formula, case, functional, remark, result
amorphous Ga2O3, metal with the most spin at an O vacancy holding one H (charge 0; with one electron trapped on metals), r²SCAN, not checked against measurements; a learned potential made the glass; this method's Ga and In couplings were 30 to 70% too small in two measured radicals; the isotropic part lacks core polarization; such forms are almost never the stable ones; some sites may ionize in a larger cell, isotropic ⁶⁹Ga hyperfine coupling (mean over 23 sites where that is Ga) 2580 MHz; isotropic ⁶⁹Ga hyperfine coupling (lowest of 23 sites where that is Ga) 980 MHz; isotropic ⁶⁹Ga hyperfine coupling (highest of 23 sites where that is Ga) 4530 MHz; scatter (1σ) of the isotropic ⁶⁹Ga hyperfine coupling (over 23 sites where that is Ga) 1078 MHz; isotropic ⁶⁹Ga hyperfine coupling (mean over the 11 sites where it's bonded to 3 O) 2521 MHz; isotropic ⁶⁹Ga hyperfine coupling (mean over the 5 sites where it's bonded to 3 O and 1 H) 2821 MHz
a-Ga-Zn-O (cation ratio Ga:Zn = 1:1), "Ga atom (neighbours O at 1.81, 1.83, 1.87 and 1.90 Å; nearest metal Zn at 3.05 Å; 4.19 Å from the defect) at an O vacancy (charge +1; the missing O was bonded to 2 Ga and 1 Zn; nearest metals Ga at 1.6 Å, Zn at 2.6 Å, Ga at 2.7 Å, Ga at 3.1 Å and Zn at 3.2 Å)", r²SCAN, not checked against measurements; a learned potential made the glass; this method's Ga and In couplings were 30 to 70% too small in two measured radicals; the isotropic part lacks core polarization; this form is never the stable one in HSE06, isotropic ⁶⁹Ga hyperfine interaction A_iso 101 MHz; ⁶⁹Ga principal HFCC (smallest in magnitude) 96.0 MHz; intermediate-magnitude principal value of the ⁶⁹Ga hyperfine tensor 97.0 MHz; largest-magnitude ⁶⁹Ga A-tensor principal component 110 MHz
amorphous In-Ga oxide (In:Ga = 1:5), "Ga atom (neighbours O at 1.80, 1.83, 1.88 and 1.89 Å; nearest metal Ga at 3.05 Å; 4.66 Å from the defect) at an O vacancy (charge +1; the missing O was bonded to 3 Ga; nearest metals Ga at 1.8 Å, Ga at 1.8 Å, Ga at 2.1 Å, Ga at 3.6 Å and Ga at 3.7 Å)", LAK on r2SCAN geometries, not checked against measurements; a learned potential made the glass; the isotropic part lacks core polarization; this form is never the stable one in HSE06, isotropic ⁶⁹Ga hyperfine interaction A_iso 83.3 MHz; ⁶⁹Ga principal HFCC (smallest in magnitude) 80.7 MHz; intermediate-magnitude principal value of the ⁶⁹Ga hyperfine tensor 81.2 MHz; largest-magnitude ⁶⁹Ga A-tensor principal component 88.1 MHz
a-In-Ga-O (cation ratio In:Ga = 1:1), "Ga atom (neighbours O at 1.82, 1.83 and 1.90 Å; nearest metal Ga at 3.15 Å; 1.87 Å from the defect) with the most spin in its sphere at an O vacancy (charge +1; the missing O was bonded to 3 Ga; nearest metals Ga at 1.9 Å, Ga at 2.1 Å, Ga at 2.3 Å, Ga at 3.3 Å and In at 3.4 Å)", r²SCAN, not checked against measurements; a learned potential made the glass; the structure isn't a minimum in HSE06; it may ionize in a larger cell; this method's Ga and In couplings were 30 to 70% too small in two measured radicals; the isotropic part lacks core polarization; this form is never the stable one in HSE06, isotropic ⁶⁹Ga hyperfine interaction A_iso 1650 MHz; ⁶⁹Ga principal HFCC (smallest in magnitude) 1591 MHz; intermediate-magnitude principal value of the ⁶⁹Ga hyperfine tensor 1593 MHz; largest-magnitude ⁶⁹Ga A-tensor principal component 1765 MHz
amorphous In-Ga-Zn oxide (In:Ga:Zn = 1:2:1), "Ga atom (neighbours O at 1.87, 1.90, 1.91, 2.01 and 2.02 Å; nearest metal Ga at 2.87 Å; 5.08 Å from the defect) at an O vacancy (charge +1; the missing O was bonded to 1 In, 2 Ga and 1 Zn; nearest metals Ga at 1.8 Å, Zn at 2.3 Å, Ga at 2.4 Å, In at 2.5 Å and Ga at 3.6 Å)", LAK on r2SCAN geometries, not checked against measurements; a learned potential made the glass; the isotropic part lacks core polarization; this form is never the stable one in HSE06, isotropic ⁶⁹Ga hyperfine interaction A_iso 52.4 MHz; ⁶⁹Ga principal HFCC (smallest in magnitude) 50.3 MHz; intermediate-magnitude principal value of the ⁶⁹Ga hyperfine tensor 50.6 MHz; largest-magnitude ⁶⁹Ga A-tensor principal component 56.3 MHz
amorphous phase of In-Ga-Zn-O with 2:3:1 cation stoichiometry, "Ga atom (neighbours O at 1.84, 1.85 and 1.96 Å; nearest metal Ga at 2.88 Å; 1.8 Å from the defect) with the most spin in its sphere at an O vacancy (charge +1; the missing O was bonded to 1 In and 2 Ga; nearest metals Ga at 1.8 Å, In at 2.3 Å, Ga at 2.6 Å, Ga at 3.4 Å and Ga at 3.8 Å)", HSE06 on r2SCAN geometries, not checked against measurements; a learned potential made the glass; this method's Ga and In couplings were 30 to 70% too small in two measured radicals; the isotropic part lacks core polarization; this form is never the stable one in HSE06, isotropic ⁶⁹Ga hyperfine interaction A_iso 2522 MHz; ⁶⁹Ga principal HFCC (smallest in magnitude) 2454 MHz; intermediate-magnitude principal value of the ⁶⁹Ga hyperfine tensor 2456 MHz; largest-magnitude ⁶⁹Ga A-tensor principal component 2656 MHz
a-InGaZnO4 model prepared by cooling at 3 K/ps, "Ga atom (neighbours O at 1.79, 1.84, 1.89 and 1.95 Å; H at 2.09 Å; nearest metal Ga at 2.90 Å; 2.09 Å from the defect) at interstitial H (charge 0; as H on metal; nearest metals Zn at 1.8 Å, Ga at 2.1 Å, Ga at 2.4 Å, Ga at 2.6 Å and Ga at 3.3 Å)", HSE06 on r2SCAN geometries, a learned potential made the glass; the structure isn't a minimum in HSE06; this method's Ga and In couplings were 30 to 70% too small in two measured radicals; the isotropic part lacks core polarization; this form is never the stable one in HSE06, isotropic ⁶⁹Ga hyperfine interaction A_iso -114 MHz; ⁶⁹Ga principal HFCC (smallest in magnitude) -109 MHz; intermediate-magnitude principal value of the ⁶⁹Ga hyperfine tensor -116 MHz; largest-magnitude ⁶⁹Ga A-tensor principal component -117 MHz
a-In-Ga-O (cation ratio In:Ga = 1:2), "Ga atom (neighbours O at 1.79, 1.84, 1.86 and 1.94 Å; nearest metal Ga at 2.83 Å; 4.41 Å from the defect) at an O vacancy (charge +1; the missing O was bonded to 2 In and 2 Ga; nearest metals Ga at 1.7 Å, In at 2.0 Å, In at 2.4 Å, Ga at 2.5 Å and Ga at 3.4 Å)", HSE06 on r2SCAN geometries, not checked against measurements; a learned potential made the glass; this method's Ga and In couplings were 30 to 70% too small in two measured radicals; the isotropic part lacks core polarization; this form is never the stable one in HSE06, isotropic ⁶⁹Ga hyperfine interaction A_iso 52.6 MHz; ⁶⁹Ga principal HFCC (smallest in magnitude) 50.3 MHz; intermediate-magnitude principal value of the ⁶⁹Ga hyperfine tensor 50.3 MHz; largest-magnitude ⁶⁹Ga A-tensor principal component 57.2 MHz
a-Ga-Zn-O (cation ratio Ga:Zn = 2:1), "Ga atom (neighbours O at 1.84, 1.86 and 1.88 Å; nearest metal Zn at 2.62 Å; 2.4 Å from the defect) with the most spin in its sphere at an O vacancy holding one H (charge 0; as H on metal; the missing O was bonded to 2 Ga and 1 Zn; nearest metals Zn at 1.8 Å, Ga at 1.8 Å, Ga at 2.4 Å, Ga at 3.0 Å and Ga at 3.3 Å)", HSE06 on r2SCAN geometries, not checked against measurements; a learned potential made the glass; this method's Ga and In couplings were 30 to 70% too small in two measured radicals; the isotropic part lacks core polarization; this form is never the stable one in HSE06, isotropic ⁶⁹Ga hyperfine interaction A_iso 1798 MHz; ⁶⁹Ga principal HFCC (smallest in magnitude) 1728 MHz; intermediate-magnitude principal value of the ⁶⁹Ga hyperfine tensor 1730 MHz; largest-magnitude ⁶⁹Ga A-tensor principal component 1937 MHz
a-Ga-Zn-O (cation ratio Ga:Zn = 1:2), "Ga atom (neighbours O at 1.83, 1.83, 1.85 and 1.89 Å; nearest metal Zn at 2.84 Å; 3.99 Å from the defect) at an O vacancy (charge +1; the missing O was bonded to 4 Zn; nearest metals Zn at 1.8 Å, Zn at 2.4 Å, Zn at 2.5 Å, Zn at 2.5 Å and Ga at 3.2 Å)", r²SCAN, not checked against measurements; a learned potential made the glass; this method's Ga and In couplings were 30 to 70% too small in two measured radicals; the isotropic part lacks core polarization; this form is never the stable one in HSE06, isotropic ⁶⁹Ga hyperfine interaction A_iso 39.0 MHz; ⁶⁹Ga principal HFCC (smallest in magnitude) 37.7 MHz; intermediate-magnitude principal value of the ⁶⁹Ga hyperfine tensor 37.8 MHz; largest-magnitude ⁶⁹Ga A-tensor principal component 41.4 MHz
amorphous In-Ga-Zn oxide (In:Ga:Zn = 1:3:2), "Ga atom (neighbours O at 1.81, 1.83 and 1.84 Å; nearest metal Ga at 2.77 Å; 1.84 Å from the defect) with the most spin in its sphere at an O vacancy (charge +1; the missing O was bonded to 1 In and 2 Ga; nearest metals Ga at 1.8 Å, Ga at 1.8 Å, In at 2.5 Å, Ga at 3.0 Å and Zn at 3.2 Å)", r²SCAN, not checked against measurements; a learned potential made the glass; this method's Ga and In couplings were 30 to 70% too small in two measured radicals; the isotropic part lacks core polarization; this form is never the stable one in HSE06, isotropic ⁶⁹Ga hyperfine interaction A_iso 959 MHz; ⁶⁹Ga principal HFCC (smallest in magnitude) 892 MHz; intermediate-magnitude principal value of the ⁶⁹Ga hyperfine tensor 898 MHz; largest-magnitude ⁶⁹Ga A-tensor principal component 1087 MHz
amorphous phase of In-Ga-Zn-O with 3:2:1 cation stoichiometry, "Ga atom (neighbours O at 1.84, 1.85, 1.89 and 1.97 Å; nearest metal In at 3.15 Å; 7.52 Å from the defect) at an O vacancy (charge +1; the missing O was bonded to 1 In, 1 Ga and 1 Zn; nearest metals Zn at 2.1 Å, In at 2.4 Å, Ga at 2.4 Å, Ga at 2.6 Å and Zn at 3.2 Å)", r²SCAN, not checked against measurements; a learned potential made the glass; this method's Ga and In couplings were 30 to 70% too small in two measured radicals; the isotropic part lacks core polarization; this form is never the stable one in HSE06, isotropic ⁶⁹Ga hyperfine interaction A_iso 66.2 MHz; ⁶⁹Ga principal HFCC (smallest in magnitude) 62.6 MHz; intermediate-magnitude principal value of the ⁶⁹Ga hyperfine tensor 62.9 MHz; largest-magnitude ⁶⁹Ga A-tensor principal component 73.1 MHz